First-principles data

formula & space group & system & functional & remark & electron effective mass m* [m_0] \\
\hline
GaAlPSb & #25 & - & PBE & doubtful: the gap is so narrow that the bands may be inverted & 0.15 \\
TiSiO4 & P-3m1 & on the lattice of GeSiO4 & PBE & - & 1.16 \\
GeSi2O6 & C2 & +0.5% biaxial strain in the (001) plane & mBJ & - & 0.64 \\
ScAlO3 & P4/mbm & - & PBEsol & - & 0.77 \\
YSc2Al3N6 & Cm & - & PBEsol & - & 0.29 \\
alpha-NaS & - & biaxially strained by +2.4% in the (0001) plane, cell otherwise fixed & PBE & - & 0.38 \\
ScAsO$_{4}$ & #82 & at the lattice parameters of ScPO$_{4}$ & revPBE+D3(BJ)-ATM & doubtful & 1.53 \\
B3NP2 & Imm2 & - & GFN1-xTB (tight binding) & - & 1.14 \\
Li$_{2}$BaTa$_{2}$O$_{7}$ & #139 & -1.5% [110] uniaxial strain & PBEsol & - & 0.41 \\
Mo$_{2}$SeTe$_{3}$ & #156 & biaxially strained by +1.5% in the (0001) plane, cell otherwise fixed & PBE & doubtful & 0.54 \\
WMoSe$_{3}$Te & - & 2D form, in-plane uniaxial ε = -0.75%, ⊥ shortest lattice translation & r²SCAN & - & 0.49 \\
Zn2GeSiN4 & Pc & -1% uniaxial strain along [001] & PBEsol & - & 0.26 \\